(10-10) Cu2Al surface (P-3m1), t_film = 14.2 Å by HSE06 (remark: doubtful: the cells may differ in a second way, such as a distortion that only some of them made, so their differences needn't come from the stated change) => near-Fermi-level density of states (DOS, window half-width ≈ 0.2 eV) 0.244 states/eV per atom
ZrPdAg (P63/mmc), (11-20) surface, 9.4 Å film by r2SCAN+SOC => near-Fermi-level density of states (DOS, window half-width ≈ 0.2 eV) 0.859 states/eV per atom
LaN2 (Fm-3m) by MS-B86bl => near-Fermi-level density of states (DOS, window half-width ≈ 0.2 eV) 1.389 states/eV per atom, Fermi-surface average of v_F 3.048 10⁵ m/s
(11-20) Pt2Ag surface (P-3m1), t_film = 12.4 Å by r2SCAN+SOC => near-Fermi-level density of states (DOS, window half-width ≈ 0.2 eV) 1.011 states/eV per atom
Ba2Sr3Pd (Immm), (010) surface, 11.9 Å film by r2SCAN+rVV10 => near-Fermi-level density of states (DOS, window half-width ≈ 0.2 eV) 0.950 states/eV per atom
(010) W4B3 surface (C2/m), t_film = 7.7 Å by r2SCAN => near-Fermi-level density of states (DOS, window half-width ≈ 0.2 eV) 0.529 states/eV per atom
MnGaSn (I4/mmm) by PBEsol => near-Fermi-level density of states (DOS, window half-width ≈ 0.2 eV) 0.547 states/eV per atom, spin polarisation near the Fermi level 5.34 %, maximum site-projected spin moment 2.205 μ_B
La6Co2Ni (P-31m) by AM05 => near-Fermi-level density of states (DOS, window half-width ≈ 0.2 eV) 1.029 states/eV per atom
(11-20) ScMoO2 surface (R-3m), t_film = 7.6 Å by r2SCAN+rVV10 => near-Fermi-level density of states (DOS, window half-width ≈ 0.2 eV) 0.289 states/eV per atom
(100) CaCoSi surface (P4/nmm), t_film = 13.5 Å by HSE06 => near-Fermi-level density of states (DOS, window half-width ≈ 0.2 eV) 0.503 states/eV per atom
(110) ordered W0.5Mo0.5Pt2 surface (P4/mmm), t_film = 5.8 Å by r2SCAN => near-Fermi-level density of states (DOS, window half-width ≈ 0.2 eV) 0.893 states/eV per atom
(0001) Mg3YSc3 surface (P63/m), t_film = 10.5 Å by HSE03 => near-Fermi-level density of states (DOS, window half-width ≈ 0.2 eV) 1.404 states/eV per atom
Y2CoAg (P4/mmm) by r2SCAN => near-Fermi-level density of states (DOS, window half-width ≈ 0.2 eV) 0.588 states/eV per atom, Fermi-surface average of v_F 5.158 10⁵ m/s, spin polarisation near the Fermi level 20.40 %, maximum site-projected spin moment 1.370 μ_B
(0001) Pd3NiSb8 surface (R-3), t_film = 3.7 Å by HSE06 (remark: doubtful) => near-Fermi-level density of states (DOS, window half-width ≈ 0.2 eV) 0.275 states/eV per atom
(10-10) Ti5In surface (P-62m), t_film = 13.1 Å by r2SCAN => near-Fermi-level density of states (DOS, window half-width ≈ 0.2 eV) 1.231 states/eV per atom
La3Bi7, (010) film, ~13 Å thick, outermost Bi replaced by As by r2SCAN => near-Fermi-level density of states (DOS, window half-width ≈ 0.2 eV) 0.486 states/eV per atom
(110) ScNbRuRh surface (F-43m), t_film = 8.9 Å by r2SCAN+D3(BJ)-ATM => near-Fermi-level density of states (DOS, window half-width ≈ 0.2 eV) 0.584 states/eV per atom
MgRh2, (10-10) film, ~13 Å thick, outermost Mg replaced by Al by PBEsol => near-Fermi-level density of states (DOS, window half-width ≈ 0.2 eV) 0.781 states/eV per atom
α-NaHg by r2SCAN+D4 => near-Fermi-level density of states (DOS, window half-width ≈ 0.2 eV) 0.360 states/eV per atom
Ti2RuSi2, (100) film, thickness ≈ 9 Å, indices referred to the ordered cell by PBEsol => near-Fermi-level density of states (DOS, window half-width ≈ 0.2 eV) 0.704 states/eV per atom
(110) MgLa4Cu surface (P4/mmm), t_film = 10.4 Å by r2SCAN => near-Fermi-level density of states (DOS, window half-width ≈ 0.2 eV) 1.307 states/eV per atom
(001) Rh2Pt surface (I4/mmm), t_film = 11.5 Å by v2-sregTM => near-Fermi-level density of states (DOS, window half-width ≈ 0.2 eV) 1.825 states/eV per atom
(100) La2NiAl4Ge2 surface (I4/mmm), t_film = 6.3 Å by PBEsol => near-Fermi-level density of states (DOS, window half-width ≈ 0.2 eV) 0.460 states/eV per atom
(110) MoRu2Si surface (P4/mmm), t_film = 4.0 Å by HSE06 => near-Fermi-level density of states (DOS, window half-width ≈ 0.2 eV) 0.841 states/eV per atom
Co3Zn (R-3m), (11-20) surface, 7.5 Å film by HSE06 => near-Fermi-level density of states (DOS, window half-width ≈ 0.2 eV) 0.181 states/eV per atom, spin polarisation near the Fermi level 13.89 %, maximum site-projected spin moment 2.205 μ_B
(101) Pt4GaSn surface (P4/mmm), t_film = 10.2 Å by r2SCAN => near-Fermi-level density of states (DOS, window half-width ≈ 0.2 eV) 0.323 states/eV per atom
V4ZnC2S (P-6m2) by r2SCAN+D3(BJ)-ATM => near-Fermi-level density of states (DOS, window half-width ≈ 0.2 eV) 0.660 states/eV per atom
(110) Mn5FeCo4 surface (P4/mmm), t_film = 4.0 Å by r2SCAN => near-Fermi-level density of states (DOS, window half-width ≈ 0.2 eV) 0.468 states/eV per atom, spin polarisation near the Fermi level -19.40 %, maximum site-projected spin moment 4.111 μ_B
La3Zn2Al, (110) film, ~13 Å thick, outermost Al replaced by Cd by r2SCAN => near-Fermi-level density of states (DOS, window half-width ≈ 0.2 eV) 0.732 states/eV per atom
Y3N2 (R-3m) by HSE06 => near-Fermi-level density of states (DOS, window half-width ≈ 0.2 eV) 0.444 states/eV per atom
(100) Ca2MgPt2 surface (Immm), t_film = 4.3 Å by r2SCAN+rVV10+SOC (remark: doubtful) => near-Fermi-level density of states (DOS, window half-width ≈ 0.2 eV) 0.496 states/eV per atom
SrCuAs (P63/mmc) by WC => near-Fermi-level density of states (DOS, window half-width ≈ 0.2 eV) 0.084 states/eV per atom